Simulation summary

When the gas-phase reaction Al(N(CH3)2)2(CH3) → Al(N(CH3)2)(CH3) + N(CH3)2 is calculated with a collision-limit estimate on PBE0-D3(BJ) with Lindemann falloff (remark: not checked against measurements), the log10(k_max / s⁻¹) at 300 °C in 100 Pa N2, with k_max an upper bound on the rate constant is -13.2.

We ran PBE0-D3(BJ)/SMD//B3LYP-D4 on the attack of OH⁻ on Si(OH)3-CH2SiH3 (a cluster representing SiC or SiCO) with Si–C cleavage in water (1 further explicit water, etchant at 1 mol/L, associative path) (remark: this method missed its lab check; with so few waters the separated reactants lie too high, so the etchant seems too reactive) and found that its overall free-energy barrier ΔG‡ (25 °C, largest climb from the reactants or any earlier minimum) is 92.9 kJ/mol and its log10 k (Eyring, per bond, k in s⁻¹, 25 °C, 1 M etchant) is -3.5.